Calculations on monoclinic Y4CTe2S (space group P2/m) with DFT (r2SCAN) yield a states at the Fermi level of 0.33 per eV per atom.

With DFT (r2SCAN), we obtain for trigonal KMnTeO6 (space group P312) a magnetic moment of 0.2 μB per atom.

With r2SCAN+rVV10, we obtain for CdSn2F6·6H2O (space group P-1) a bulk modulus of 16 GPa.

Calculations on tetragonal InSnSe2 (space group I4mm) with r2SCAN+rVV10 yield a unscreened plasma energy of free electrons of 3.87 eV, a least unscreened plasma energy over polarisations of 2.97 eV, a lowest plasmon of 0.87 eV, an interband onset of 0.90 eV, a width of clear window above plasmon of 0.03 eV and a sunlight absorbed by an opaque piece of 51 %.